Relaxed structures from a DFT study of an Al vacancy near the interface of Si3N4 on the polar faces of Al0.25Ga0.75N

They can include metastable forms and reference structures, such as a clean host or a free molecule. Learned potentials proposed many of the starting structures, and made any amorphous part.

A periodic cell (Al19Ga55H21N146Si50, charge -1, net moment 2 μB), relaxed in HSE06:
291
Lattice="11.4786 0 0 -0.4415 11.4701 0 -0.3003 -0.2072 23.7841" pbc="T T T"
H 7.32 10.3 0.024
N 10.206 1.202 0.471
N 0.032 6.635 0.507
N 9.174 4.414 0.676
N 6.096 5.017 0.743
N 7.002 1.98 0.796
N 3.845 2.721 0.815
N 0.75 3.53 0.822
N 2.135 8.926 0.808
N 10.572 9.684 0.836
N 4.313 11.089 0.768
N 8.3 7.372 0.928
N 5.242 8.066 0.868
N 1.647 0.428 0.962
N 3.109 5.824 0.956
N 7.481 10.417 1.011
Ga 8.749 2.505 1.25
Ga 1.794 7.069 1.312
Ga 10.134 7.86 1.342
Al 9.258 10.97 1.329
Ga 6.553 0.275 1.426
Ga 3.375 0.906 1.444
Al 0.414 1.688 1.36
Ga 5.699 3.2 1.397
Ga 2.594 4.12 1.427
Ga 10.956 4.878 1.39
Al 0.852 10.197 1.428
Ga 7.818 5.574 1.464
Al 4.783 6.292 1.504
Ga 3.911 9.329 1.492
Ga 6.969 8.623 1.564
N 1.488 7.345 3.226
N 9.244 10.943 3.241
N 0.351 1.747 3.276
N 8.809 2.51 3.258
N 2.506 3.728 3.299
N 10.981 4.842 3.307
N 5.104 6.411 3.273
N 10.083 7.848 3.3
N 0.868 10.096 3.337
N 6.543 0.215 3.375
N 3.515 0.939 3.39
N 5.687 3.322 3.355
N 7.886 5.523 3.379
N 3.913 9.325 3.416
N 6.977 8.663 3.467
Ga 1.699 0.462 3.925
Ga 7.013 2.02 3.935
Ga 10.554 9.645 3.937
Ga 10.1 1.233 3.953
Ga 3.974 2.728 4.022
Ga 0.753 3.509 4.005
Ga 9.219 4.279 3.964
Al 6.096 5.088 3.962
Ga -0.082 6.593 4.021
Ga 8.305 7.34 3.977
Al 5.235 8.049 4.004
Al 2.175 8.903 4.024
Ga 7.471 10.447 3.979
Ga 4.37 11.13 4.04
N 1.7 0.463 5.901
N 10.103 1.224 5.906
N 6.996 1.958 5.91
N 3.907 2.743 5.946
N 0.769 3.537 5.939
N 9.264 4.296 5.917
N 6.118 5.036 5.862
N 8.334 7.36 5.92
N 5.197 8.133 5.896
N 2.168 8.856 5.909
N 10.541 9.651 5.891
N 7.43 10.461 5.936
N 2.972 5.834 6.041
N -0.04 6.559 5.954
N 4.377 11.126 5.994
Al 6.554 0.214 6.538
Ga 8.768 2.498 6.521
Ga 5.676 3.271 6.539
Ga 2.58 4.076 6.524
Al 10.99 4.802 6.544
Ga 7.869 5.556 6.496
Ga 4.735 6.305 6.469
Al 1.736 7.075 6.508
Ga 10.107 7.873 6.538
Ga 6.968 8.64 6.501
Al 3.906 9.353 6.528
Ga 3.462 0.963 6.571
Ga 0.391 1.735 6.571
Ga 0.838 10.145 6.554
Ga 9.214 10.914 6.551
N 6.539 0.216 8.445
N 10.994 4.791 8.439
N 7.833 5.551 8.44
N 1.701 7.12 8.415
N 3.923 9.328 8.423
N 3.427 0.995 8.537
N 0.416 1.697 8.542
N 8.76 2.5 8.466
N 5.635 3.281 8.502
N 2.607 3.981 8.514
N 4.844 6.317 8.488
N 10.099 7.913 8.484
N 6.947 8.629 8.454
N 0.845 10.198 8.53
N 9.213 10.915 8.505
Ga 9.2 4.311 9.033
Al 6.105 5.038 9.048
Ga 3.024 5.816 9.041
Ga -0.044 6.609 9.038
Ga 8.308 7.358 9.015
Al 5.224 8.08 9.025
Ga 10.089 1.234 9.114
Ga 6.981 2 9.094
Al 3.898 2.755 9.11
Ga 0.848 3.513 9.142
Ga 2.152 8.862 9.117
Ga 7.427 10.405 9.084
Ga 4.312 11.129 9.066
Al 1.72 0.456 9.174
Ga 10.56 9.692 9.191
N 8.34 7.379 10.929
N 5.211 8.088 10.922
N 3.907 2.76 11.014
N 9.193 4.311 10.961
N 6.13 4.997 10.95
N 2.961 5.842 11.024
N -0.026 6.641 10.964
N 4.266 11.046 11.011
N 1.69 0.454 11.104
N 10.068 1.294 11.06
N 7.04 1.977 11.069
N 0.814 3.494 11.144
N 2.177 8.811 11.089
N 7.432 10.409 11.053
N 10.557 9.754 11.217
Ga 10.966 4.864 11.529
Ga 4.775 6.269 11.541
Ga 6.467 0.165 11.591
Al 8.786 2.577 11.58
Ga 5.672 3.229 11.627
Ga 7.858 5.618 11.582
Ga 10.093 7.899 11.605
Ga 6.98 8.593 11.563
Al 3.926 9.264 11.601
Ga 3.482 0.967 11.709
Al 0.352 1.708 11.655
Al 1.67 7.069 11.668
Ga 2.605 4.064 11.769
Ga 9.131 11.025 11.751
Ga 0.942 10.117 11.868
H 0.226 1.5 13.234
H 3.74 1.124 13.298
N 6.094 0.016 13.425
N 8.94 2.944 13.388
N 5.004 6.101 13.449
N 10.791 5.199 13.459
N 8.073 5.766 13.501
N 1.385 7.154 13.548
N 9.982 7.813 13.5
N 6.973 8.274 13.454
N 4.051 8.685 13.558
N 5.567 3.138 13.735
N 2.944 4.278 13.655
N 9.015 0.005 13.813
N 1.568 9.83 13.821
H -0.022 4.535 13.878
Si 9.149 4.564 13.931
H 4.258 9.617 13.949
H 6.536 3.391 13.953
Si 8.387 7.408 14.007
Si 5.481 7.609 14.037
Si -0.222 6.839 14.112
Si 4.543 4.652 14.209
H 0.445 2.647 14.302
Si 2.376 8.344 14.312
Si 5.595 1.348 14.444
H 9.313 10.982 14.362
Si 6.95 11.195 14.489
Si 8.835 1.724 14.569
N 0.551 3.385 15.008
N 7.253 1.389 15.148
Si 2.17 3.906 15.119
Si 0.894 10.602 15.114
N 1.522 0.804 15.379
N 10.67 10.652 15.535
N 9.2 4.316 15.599
N 3.363 2.743 15.703
N 8.455 7.854 15.715
N 4.653 0.472 15.767
N 10.096 1.837 15.768
N 5.68 7.654 15.751
N 6.581 10.181 15.787
N 4.692 4.838 15.942
N -0.394 6.791 15.866
Si 10.614 3.458 16.023
N 2.799 8.047 16.006
Si -0.1 0.809 16.135
Si 3.02 1.182 16.14
H 9.044 5.107 16.205
N 1.937 5.255 16.249
Si 7.025 8.591 16.287
Si 9.799 7.584 16.747
Si 4.365 7.932 16.742
Si 4.525 3.348 16.834
N 1.278 10.024 16.753
Si 5.262 10.869 16.774
H 6.404 2.057 16.916
Si 0.483 5.753 17.002
Si 3.43 5.398 17.05
Si -0.371 10.202 17.154
Si 2.503 9.161 17.445
N 4.235 9.578 17.373
N 11.063 4.215 17.464
N 5.679 2.362 17.57
H 6.81 6.054 17.688
N 2.582 1.36 17.782
N 10.292 8.918 17.789
N -0.149 0.318 17.86
N 9.398 6.434 17.942
N 4.045 6.706 17.947
N 6.835 0.126 18.028
N 7.073 8.774 18.002
N 3.487 4.01 18.053
H 2.024 0.625 18.186
N 0.598 6.75 18.434
H 8.735 2.148 18.538
Si 7.926 5.996 18.647
Si 7.359 10.367 18.727
Si 2.67 2.733 18.79
Si 10.057 3.895 18.901
Si 5.891 1.286 19.003
N 9.648 2.214 18.975
N 8.352 4.433 19.192
Si 10.565 6.518 19.227
N 2.105 8.846 19.182
Si 10.36 0.689 19.278
N 8.969 10.678 19.35
Si 10.099 9.301 19.488
Si 6.495 8.13 19.566
Si 4.27 6.281 19.666
N 4.972 -0.065 19.8
N 1.302 3.033 19.821
Si 1.598 7.266 19.782
N 10.931 4.982 19.924
N 3.822 2.291 19.96
N 5.421 4.908 20.009
N 2.559 5.863 20.119
N 7.491 6.864 20.094
N 4.889 7.93 20.114
N 6.395 2.487 20.213
N 9.887 7.778 20.166
N 6.635 9.758 20.166
Si 7.104 4.055 20.29
N 2.134 0.322 20.352
N -0.031 9.893 20.434
Si 1.715 10.065 20.421
Si 1.123 4.66 20.463
Si 3.768 0.732 20.646
Si 4.892 3.372 20.6
Si 4.778 9.747 20.649
Si 1.126 1.602 20.903
H -0.387 10.707 20.948
N 10.987 0.936 20.995
Si 8.683 7.374 21.317
H 0.144 8.22 21.339
N 0.687 7.359 21.386
N 3.136 9.894 21.514
Si 7.256 10.095 21.767
N 8.373 0.277 22.021
N 7.344 4.319 22.022
N 4.5 3.648 22.248
N 0.766 4.828 22.172
N 9.533 6.025 22.196
N 8.193 8.745 22.166
N 5.527 10.157 22.244
N 4.067 0.943 22.319
H 7.573 0.819 22.364
Si 9.81 1.255 22.385
N 1.666 2.299 22.387
N 10.102 3.033 22.374
H 5.465 6.132 22.372
Si -0.183 6.235 22.483
Si 8.949 4.402 22.69
Si 5.761 4.748 22.79
Si 4.053 10.836 22.807
Si 3.425 2.414 22.887
Si 0.362 3.349 22.889
H 4.976 7.941 23.636
H 1.919 8.745 23.574
H 10.23 9.46 23.599
H 7.935 7.32 23.704

A periodic cell (Al19Ga55H21N146Si50, charge -2, net moment 1 μB), relaxed in HSE06:
291
Lattice="11.4786 0 0 -0.4415 11.4701 0 -0.3003 -0.2072 23.7841" pbc="T T T"
H 7.328 10.29 0.025
N 10.209 1.196 0.468
N 0.036 6.633 0.505
N 9.174 4.41 0.675
N 6.103 5.01 0.742
N 7.006 1.973 0.789
N 3.857 2.718 0.821
N 0.748 3.525 0.825
N 2.139 8.922 0.811
N 10.577 9.679 0.841
N 4.316 11.086 0.769
N 3.122 5.814 0.899
N 8.308 7.366 0.934
N 5.249 8.068 0.864
N 1.652 0.426 0.957
N 7.487 10.411 1.012
Ga 8.748 2.5 1.258
Ga 1.818 7.05 1.304
Al 9.264 10.965 1.336
Ga 6.556 0.271 1.43
Al 0.423 1.691 1.374
Ga 5.698 3.191 1.407
Ga 10.963 4.865 1.398
Ga 10.145 7.852 1.35
Al 0.859 10.197 1.431
Ga 3.376 0.917 1.463
Ga 2.616 4.133 1.542
Ga 7.819 5.568 1.471
Al 4.775 6.287 1.492
Ga 3.915 9.326 1.495
Ga 6.973 8.616 1.569
N 1.496 7.339 3.217
N 9.24 10.929 3.246
N 0.328 1.721 3.279
N 8.8 2.5 3.261
N 10.979 4.828 3.308
N 5.121 6.415 3.257
N 10.091 7.838 3.306
N 0.871 10.089 3.338
N 6.547 0.206 3.377
N 3.524 0.917 3.398
N 5.682 3.312 3.357
N 2.531 3.845 3.358
N 7.888 5.513 3.385
N 3.92 9.314 3.419
N 6.985 8.657 3.471
Ga 1.701 0.47 3.915
Ga 6.998 2.018 3.934
Ga 10.559 9.639 3.934
Ga 10.099 1.227 3.951
Ga 3.897 2.774 3.984
Ga 0.838 3.502 3.964
Ga 9.231 4.267 3.961
Al 6.086 5.076 3.954
Ga -0.065 6.57 4.012
Ga 8.31 7.329 3.975
Al 5.241 8.042 4.001
Al 2.178 8.897 4.02
Ga 7.474 10.441 3.979
Ga 4.368 11.127 4.039
N 1.701 0.461 5.9
N 10.1 1.219 5.911
N 6.997 1.954 5.914
N 3.908 2.738 5.942
N 0.77 3.531 5.933
N 9.266 4.291 5.919
N 6.12 5.035 5.861
N 8.337 7.356 5.922
N 5.204 8.132 5.897
N 2.17 8.857 5.91
N 10.543 9.647 5.893
N 7.433 10.457 5.939
N -0.033 6.556 5.953
N 4.381 11.12 5.999
N 2.984 5.854 6.119
Al 6.554 0.212 6.534
Ga 8.768 2.495 6.515
Ga 5.667 3.266 6.523
Ga 2.582 4.077 6.483
Al 10.999 4.793 6.53
Ga 7.871 5.549 6.488
Ga 4.747 6.306 6.475
Al 1.736 7.082 6.518
Ga 10.114 7.866 6.53
Ga 6.973 8.638 6.497
Al 3.908 9.35 6.524
Ga 0.841 10.148 6.546
Ga 9.218 10.912 6.547
Ga 3.465 0.967 6.555
Ga 0.394 1.741 6.556
N 6.541 0.215 8.446
N 10.995 4.792 8.436
N 7.836 5.549 8.439
N 1.691 7.133 8.428
N 3.924 9.326 8.425
N 3.428 0.993 8.534
N 0.416 1.696 8.541
N 8.761 2.499 8.466
N 5.637 3.282 8.5
N 2.607 3.978 8.508
N 4.858 6.321 8.501
N 10.098 7.913 8.482
N 6.949 8.629 8.455
N 0.846 10.201 8.53
N 9.215 10.913 8.506
Ga 9.203 4.31 9.024
Al 6.109 5.036 9.044
Ga 3.024 5.815 9.005
Ga -0.047 6.608 9.035
Ga 8.309 7.356 9.009
Al 5.227 8.081 9.025
Ga 10.092 1.235 9.106
Ga 6.981 2.001 9.085
Al 3.897 2.756 9.095
Ga 0.854 3.513 9.126
Ga 2.152 8.867 9.117
Ga 7.43 10.405 9.078
Ga 4.312 11.13 9.056
Al 1.721 0.459 9.165
Ga 10.563 9.691 9.182
N 6.133 4.997 10.95
N 8.341 7.38 10.927
N 5.213 8.092 10.924
N 3.908 2.761 11.008
N 9.194 4.311 10.958
N 2.961 5.844 11.011
N -0.028 6.642 10.965
N 4.267 11.047 11.007
N 1.693 0.456 11.104
N 10.07 1.294 11.057
N 7.041 1.976 11.067
N 0.815 3.495 11.14
N 2.178 8.815 11.092
N 7.434 10.408 11.051
N 10.559 9.754 11.215
Ga 10.967 4.863 11.521
Ga 4.773 6.269 11.528
Ga 6.468 0.165 11.584
Al 0.353 1.711 11.647
Al 8.787 2.577 11.573
Ga 5.673 3.229 11.617
Ga 7.86 5.617 11.576
Ga 10.094 7.9 11.601
Ga 6.982 8.593 11.559
Al 3.928 9.267 11.597
Ga 3.486 0.97 11.697
Al 1.672 7.068 11.658
Ga 9.134 11.025 11.74
Ga 2.605 4.068 11.753
Ga 0.942 10.12 11.862
H 0.225 1.505 13.228
H 3.767 1.131 13.294
N 6.093 0.01 13.419
N 8.939 2.944 13.384
N 5.001 6.102 13.442
N 10.79 5.199 13.455
N 8.073 5.767 13.498
N 1.385 7.154 13.543
N 9.981 7.814 13.498
N 6.973 8.274 13.452
N 2.942 4.278 13.647
N 4.05 8.685 13.556
N 5.565 3.138 13.73
N 9.012 0.006 13.812
N 1.568 9.83 13.821
H -0.023 4.535 13.873
Si 9.149 4.564 13.925
H 4.259 9.617 13.945
H 6.534 3.39 13.95
Si 8.387 7.408 14.004
Si 5.48 7.608 14.031
Si -0.222 6.84 14.107
Si 4.541 4.652 14.2
H 0.443 2.647 14.294
Si 2.375 8.344 14.307
Si 5.585 1.345 14.43
H 9.31 10.983 14.359
Si 6.947 11.196 14.486
Si 8.83 1.724 14.564
N 0.55 3.383 15.002
N 7.247 1.391 15.139
Si 2.168 3.906 15.111
Si 0.892 10.6 15.113
N 1.519 0.802 15.375
N 10.668 10.65 15.534
N 9.2 4.315 15.594
N 3.359 2.742 15.696
N 5.679 7.655 15.746
N 8.454 7.855 15.713
N 4.649 0.469 15.762
N 10.093 1.837 15.763
N 6.579 10.182 15.785
N 4.688 4.838 15.935
N -0.395 6.791 15.862
Si 10.613 3.457 16.017
N 2.797 8.046 16.003
Si -0.103 0.809 16.133
Si 3.017 1.182 16.135
H 9.046 5.108 16.201
N 1.935 5.255 16.242
Si 7.024 8.592 16.285
Si 9.798 7.584 16.745
Si 4.364 7.931 16.738
Si 4.522 3.348 16.826
N 1.277 10.023 16.752
Si 5.261 10.871 16.772
H 6.401 2.057 16.91
Si 3.428 5.398 17.045
Si 0.482 5.753 16.999
Si -0.372 10.203 17.154
Si 2.502 9.159 17.445
N 4.234 9.577 17.368
N 11.063 4.214 17.457
N 5.675 2.363 17.562
H 6.813 6.055 17.683
N 2.578 1.361 17.776
N 10.29 8.918 17.786
N -0.151 0.319 17.858
N 9.399 6.433 17.939
N 4.045 6.705 17.942
N 6.829 0.128 18.026
N 3.484 4.008 18.045
N 7.071 8.776 17.999
H 2.024 0.625 18.185
N 0.599 6.751 18.428
H 8.722 2.149 18.567
Si 7.927 5.996 18.645
Si 7.355 10.37 18.726
Si 2.674 2.731 18.788
Si 10.057 3.895 18.897
Si 5.877 1.291 19.002
N 9.651 2.214 18.969
N 8.353 4.432 19.186
Si 10.567 6.518 19.226
N 2.104 8.845 19.179
Si 10.362 0.69 19.281
N 8.968 10.68 19.345
Si 10.097 9.301 19.487
Si 6.496 8.131 19.565
Si 4.272 6.278 19.664
N 4.969 -0.07 19.796
N 1.311 3.032 19.821
Si 1.597 7.264 19.782
N 3.843 2.281 19.938
N 10.934 4.98 19.916
N 5.422 4.904 19.999
N 2.561 5.862 20.113
N 7.492 6.864 20.089
N 4.889 7.929 20.11
N 6.401 2.487 20.207
N 9.886 7.778 20.162
N 6.635 9.759 20.164
N 2.135 0.324 20.347
Si 7.107 4.054 20.291
N -0.031 9.894 20.427
Si 1.716 10.067 20.42
Si 1.123 4.657 20.467
Si 3.769 0.73 20.649
Si 4.896 3.37 20.6
Si 4.777 9.748 20.651
Si 1.127 1.602 20.909
H -0.386 10.709 20.943
N 10.989 0.933 20.993
Si 8.685 7.37 21.319
H 0.144 8.216 21.334
N 0.685 7.355 21.378
N 3.135 9.896 21.511
Si 7.255 10.098 21.768
N 8.373 0.277 22.019
N 7.347 4.317 22.018
N 4.501 3.646 22.242
N 0.762 4.825 22.167
N 9.534 6.022 22.191
N 8.192 8.745 22.157
N 5.524 10.159 22.24
N 4.068 0.947 22.316
H 7.578 0.814 22.383
Si 9.811 1.255 22.397
N 1.672 2.301 22.385
N 10.104 3.031 22.368
H 5.473 6.125 22.366
Si -0.18 6.232 22.491
Si 8.951 4.396 22.694
Si 5.761 4.743 22.796
Si 4.053 10.841 22.814
Si 3.426 2.418 22.905
Si 0.372 3.349 22.905
H 4.982 7.948 23.634
H 1.926 8.745 23.578
H 10.236 9.455 23.604
H 7.942 7.307 23.71

A periodic cell (Al19Ga55H21N146Si50, charge -3), relaxed in HSE06:
291
Lattice="11.4786 0 0 -0.4415 11.4701 0 -0.3003 -0.2072 23.7841" pbc="T T T"
H 7.344 10.329 0.026
N 10.195 1.174 0.454
N 0.021 6.654 0.494
N 9.166 4.421 0.666
N 6.115 5.027 0.739
N 7.033 1.988 0.812
N 0.598 3.467 0.826
N 2.123 8.961 0.802
N 4.324 11.055 0.769
N 3.948 2.619 0.855
N 8.321 7.376 0.933
N 5.304 8.085 0.865
N 10.573 9.685 0.85
N 1.646 0.426 0.963
N 7.495 10.433 1.015
Ga 8.776 2.506 1.242
N 3.124 5.898 1.258
Ga 1.768 7.105 1.299
Al 9.27 10.982 1.331
Ga 6.545 0.289 1.418
Ga 3.373 0.933 1.449
Al 0.432 1.712 1.351
Ga 5.667 3.181 1.394
Ga 10.991 4.853 1.39
Ga 7.843 5.568 1.447
Al 4.833 6.31 1.406
Ga 10.152 7.858 1.352
Al 0.852 10.215 1.441
Ga 3.91 9.307 1.484
Ga 7.012 8.647 1.558
Ga 3.032 5.72 3.219
N 0.363 1.736 3.277
N 8.819 2.514 3.264
N 10.969 4.858 3.307
N 4.972 6.349 3.321
N 1.655 7.175 3.313
N 10.097 7.846 3.31
N 0.872 10.085 3.348
N 9.24 10.938 3.25
N 6.54 0.201 3.376
N 3.511 0.921 3.4
N 5.704 3.317 3.362
N 7.859 5.539 3.374
N 3.909 9.298 3.415
N 6.966 8.627 3.464
Ga 1.702 0.455 3.92
Ga 10.12 1.242 3.95
Ga 7.019 2.014 3.922
Ga 0.81 3.516 3.92
N 2.599 4.035 3.896
Ga 10.562 9.644 3.935
Ga 3.94 2.733 3.958
Ga 9.23 4.287 3.954
Al 6.111 5.05 3.977
Ga -0.018 6.605 3.999
Ga 8.334 7.338 3.979
Al 5.226 8.055 4.016
Al 2.145 8.833 3.998
Ga 7.467 10.438 3.973
Ga 4.355 11.12 4.033
N 1.705 0.465 5.908
N 10.107 1.217 5.91
N 7.017 1.949 5.91
N 3.966 2.692 5.947
N 0.715 3.524 5.929
N 9.256 4.303 5.916
N 6.127 5.038 5.873
N 8.343 7.361 5.926
N 5.216 8.135 5.901
N 2.168 8.867 5.91
N 10.545 9.651 5.897
N 7.437 10.454 5.934
N -0.029 6.562 5.961
N 4.388 11.109 5.996
Ga 2.596 4.095 6.135
N 3.022 5.918 6.077
Al 6.558 0.211 6.525
Ga 8.78 2.498 6.508
Ga 5.685 3.253 6.532
Al 10.995 4.8 6.53
Ga 7.879 5.555 6.497
Ga 4.774 6.317 6.516
Al 1.737 7.099 6.515
Ga 10.124 7.869 6.532
Ga 6.982 8.643 6.501
Al 3.905 9.35 6.52
Ga 0.847 10.154 6.543
Ga 9.222 10.916 6.543
Ga 3.473 0.961 6.562
Ga 0.4 1.749 6.558
N 6.546 0.215 8.443
N 10.991 4.799 8.438
N 7.841 5.554 8.446
N 1.699 7.13 8.425
N 3.93 9.325 8.425
N 3.433 0.987 8.541
N 0.421 1.694 8.546
N 8.768 2.501 8.465
N 5.653 3.284 8.507
N 2.618 3.986 8.465
N 4.867 6.323 8.513
N 10.101 7.917 8.487
N 6.953 8.631 8.459
N 0.85 10.199 8.534
N 9.217 10.916 8.506
Ga 9.21 4.31 9.025
Ga 3.02 5.787 8.981
Ga -0.041 6.608 9.03
Ga 8.315 7.359 9.012
Al 5.23 8.085 9.03
Ga 10.101 1.239 9.103
Ga 6.989 2 9.083
Al 3.888 2.773 9.062
Ga 0.884 3.525 9.083
Al 6.117 5.034 9.05
Ga 2.156 8.863 9.113
Ga 7.434 10.408 9.077
Ga 4.316 11.131 9.054
Al 1.726 0.46 9.164
Ga 10.567 9.694 9.18
N 8.344 7.381 10.931
N 5.217 8.094 10.928
N 3.912 2.762 10.995
N 9.196 4.311 10.961
N 6.137 4.999 10.954
N 2.963 5.846 11.006
N -0.025 6.644 10.963
N 4.272 11.046 11.007
N 1.698 0.456 11.107
N 10.072 1.295 11.057
N 7.046 1.975 11.068
N 0.819 3.497 11.126
N 2.181 8.815 11.092
N 7.438 10.409 11.052
N 10.562 9.755 11.217
Ga 10.975 4.859 11.512
Ga 4.771 6.269 11.524
Ga 6.472 0.164 11.584
Al 0.359 1.719 11.636
Al 8.79 2.577 11.572
Ga 5.672 3.228 11.608
Ga 7.863 5.618 11.577
Ga 10.098 7.9 11.6
Ga 6.985 8.595 11.562
Al 3.929 9.268 11.598
Ga 3.493 0.976 11.685
Ga 2.606 4.068 11.736
Al 1.676 7.067 11.654
Ga 9.138 11.027 11.739
Ga 0.946 10.121 11.86
H 0.23 1.515 13.218
H 3.789 1.138 13.289
N 6.092 0.004 13.419
N 8.94 2.943 13.384
N 5 6.1 13.44
N 10.792 5.197 13.451
N 8.075 5.765 13.5
N 1.385 7.153 13.541
N 9.982 7.812 13.498
N 6.973 8.271 13.454
N 2.939 4.275 13.64
N 4.05 8.684 13.557
N 5.563 3.138 13.726
N 9.011 0.005 13.813
N 1.569 9.828 13.821
H 6.531 3.388 13.947
H -0.021 4.533 13.869
Si 9.153 4.563 13.924
H 4.259 9.615 13.95
Si 8.388 7.406 14.006
Si 5.48 7.605 14.031
Si -0.222 6.836 14.106
Si 4.537 4.649 14.194
H 0.439 2.644 14.292
Si 2.375 8.341 14.308
Si 5.574 1.342 14.424
H 9.308 10.983 14.36
Si 6.944 11.197 14.488
Si 8.828 1.724 14.563
N 0.548 3.38 15
N 7.242 1.392 15.134
Si 2.166 3.904 15.105
Si 0.89 10.596 15.113
N 1.515 0.798 15.373
N 10.666 10.645 15.534
N 9.202 4.312 15.592
N 3.356 2.738 15.69
N 5.678 7.653 15.745
N 8.453 7.852 15.714
N 4.643 0.466 15.761
N 10.092 1.833 15.761
N 6.577 10.182 15.785
N 4.681 4.836 15.93
N -0.398 6.786 15.86
Si 10.613 3.452 16.019
N 2.795 8.04 16.001
Si -0.107 0.803 16.135
Si 3.012 1.18 16.134
H 9.047 5.103 16.201
N 1.931 5.252 16.236
Si 7.022 8.591 16.285
Si 9.797 7.579 16.747
Si 4.361 7.927 16.739
N 1.275 10.017 16.75
Si 4.516 3.346 16.823
Si 5.258 10.871 16.777
H 6.402 2.061 16.917
Si 3.422 5.395 17.043
Si 0.479 5.746 17
Si -0.374 10.199 17.155
Si 2.499 9.154 17.447
N 4.229 9.573 17.363
N 11.063 4.208 17.459
N 5.67 2.365 17.561
H 6.819 6.046 17.675
N 2.566 1.362 17.772
N 10.288 8.913 17.784
N -0.152 0.314 17.856
N 9.402 6.425 17.939
N 4.041 6.699 17.941
N 6.811 0.13 18.03
N 3.475 4.005 18.038
N 7.066 8.776 17.996
H 2.017 0.626 18.187
N 0.599 6.748 18.425
H 8.699 2.148 18.629
Si 7.927 5.989 18.644
Si 7.345 10.373 18.727
Si 2.679 2.725 18.794
Si 10.056 3.889 18.904
Si 5.841 1.296 19.012
N 9.654 2.209 18.961
N 8.351 4.426 19.189
Si 10.57 6.512 19.23
N 2.101 8.841 19.177
Si 10.365 0.687 19.288
N 8.964 10.678 19.337
Si 10.091 9.298 19.487
Si 6.491 8.128 19.562
Si 4.269 6.267 19.667
N 4.952 -0.092 19.793
N 1.335 3.027 19.844
Si 1.596 7.258 19.782
N 3.888 2.254 19.897
N 10.941 4.973 19.915
N 5.412 4.89 20.002
N 2.56 5.859 20.119
N 7.486 6.859 20.081
N 4.885 7.919 20.106
N 6.407 2.477 20.217
N 9.878 7.774 20.157
N 6.63 9.752 20.16
N 2.129 0.323 20.348
Si 7.1 4.049 20.292
N -0.036 9.889 20.424
Si 1.713 10.065 20.422
Si 1.124 4.646 20.492
Si 4.895 3.354 20.625
Si 3.764 0.721 20.653
Si 4.765 9.738 20.652
Si 1.128 1.599 20.941
H -0.39 10.71 20.935
N 10.99 0.923 20.993
Si 8.679 7.36 21.317
H 0.138 8.207 21.327
N 0.677 7.345 21.369
N 3.125 9.879 21.515
Si 7.246 10.091 21.765
N 8.36 0.268 21.999
N 7.331 4.329 22.013
N 0.755 4.818 22.185
N 9.525 6.014 22.18
N 8.18 8.734 22.153
N 5.516 10.145 22.236
H 7.56 0.814 22.335
N 4.064 0.942 22.305
N 10.057 3.024 22.316
N 4.488 3.64 22.257
Si 9.792 1.264 22.393
N 1.674 2.292 22.411
H 5.44 6.12 22.37
Si -0.194 6.224 22.491
Si 8.944 4.377 22.685
Si 5.755 4.737 22.791
Si 4.047 10.841 22.818
Si 3.428 2.406 22.99
Si 0.385 3.341 22.961
H 5.05 7.982 23.636
H 1.899 8.796 23.57
H 10.245 9.466 23.613
H 7.963 7.32 23.708
